DFT results

Crystal	System	Theory	Remark	Result
second transition state in the aqueous cleavage of the Si-O bond of Si(OSiH3)F2-OSiH3 (a cluster model of SiO2) by HF with acetic acid	3 further explicit waters, etchant at 1 mol/L, its parts already together, associative path; at this point: Si-O breaks and H transfer	B3LYP-D4/C-PCM	-	r(Si–O_leaving) 2.247 angstrom; modulus of the imaginary frequency ω_i 175 cm-1
non-crystalline HfO2 with 6.7 surface OH groups per square nanometer	reaction O-H* + Hf(NMe2)4 → O-Hf(NMe2)3* + HNMe2 (Hf(NMe2)4 = tetrakis(dimethylamido)hafnium) at a full inhibitor layer of methoxytrimethylsilane (bound by SiMe3(OMe) + H* → SiC3H9* + CH4O; 2.5 per nm²), less one molecule per cell,, surface cell area 1.19 nm², p = 10 Pa	transition-state theory on r²SCAN+rVV10	not checked against measurements; from a constrained structure, not a true saddle; one patch of a glass that a learned potential made; with estimated vibrations	base-10 logarithm of the Arrhenius A factor for reaction from the adsorbed precursor state in s⁻¹ at 250 °C 9.9; base-10 logarithm of the unimolecular rate constant from the adsorbed state in s⁻¹ at 250 °C 11.9; log k_b (base 10, backward reaction, s⁻¹) at 250 °C 11.4; log10 of the reaction probability per impingement at T = 250 °C 0.0
polar orthorhombic (Pca21) ZrO2 with Si on 6.25% of the cation sites	coherent with the (111) plane of the polar phase at -1% biaxial strain, in its own most stable orientation, one SQS supercell (Zr30Si2O64)	r²SCAN+rVV10	-	average AIM (Bader) charge of Si 3.31 e; average AIM (Bader) charge of Zr 2.69 e; average AIM (Bader) charge of O -1.36 e
amorphous Al2O3 with 7.2 OH per nm²	Mo(CO)6 adsorbed on a full inhibitor layer of butylamine (bound by BuNH2 + OH* → C4H10N* + H2O; 3.6 per nm²), 1.11 nm² cell, gas at 10 Pa	transition-state theory on rev-vdW-DF2//r²SCAN+rVV10	not checked against measurements; one patch of a glass that a learned potential made; the slab has a lower form; with estimated vibrations	common logarithm of the fraction of sites occupied by the intact molecule at equilibrium at 250 °C, disregarding reactions -10.4
PH3 adsorbate on a hydroxylated In2O3(111) surface (bixbyite structure) with a bridging OH coverage of 3.4 per nm²	undissociated, 0.56 molecules/nm²	HSE06-D3//r²SCAN+rVV10	not checked against measurements	binding energy to the surface (negative if bound) -0.70 eV
the gas-phase dissociative ionization e⁻ + SiCl2(SMe2) → SiCl(SMe2) + Cl⁺ + 2 e⁻	-	ωB97M-V//ωB97X-D3(BJ)	not checked against measurements	thermodynamic threshold energy at 0 K 17.37 eV
amorphous Si2N2O with 1.7 NH2, 3.4 OH and 3.4 NH per nm²	reaction N-H* + Ru(EtCp)2 → N-Ru(EtCp)* + EtCpH (Ru(EtCp)2 = bis(ethylcyclopentadienyl)ruthenium), 1.18 nm² cell	ωB97M-V//r²SCAN+rVV10	not checked against measurements; its edge-sharing tetrahedra may be unusually reactive; one patch of a glass that a learned potential made; the slab has a lower form	reaction energy with the products still adsorbed, referenced to the separated reactants 0.81 eV; reaction energy between isolated reactants and isolated products 2.61 eV; reaction energy from the separated reactants to the separated products, with the surface annealed 2.13 eV; by-product desorption energy 1.80 eV
amorphous multicomponent oxide with In, Ga and Zn cations in a mole ratio of 2:1:2	O atom (bonded to 2 In and 2 Zn; 2.77 Å from the defect) at interstitial H (charge -1; as a hydroxyl; nearest metals Zn at 2.4 Å, Zn at 2.4 Å, Zn at 2.6 Å, In at 2.9 Å and In at 3.0 Å)	LAK on r²SCAN geometries	such values missed their lab check; a learned potential made the glass; it may ionize in a larger cell; metals trap two of the electrons, and in HSE06 such forms are almost never as stable as charge +1; includes a lasting rearrangement of the glass	nuclear quadrupole coupling constant C_Q of ¹⁷O 2.21 MHz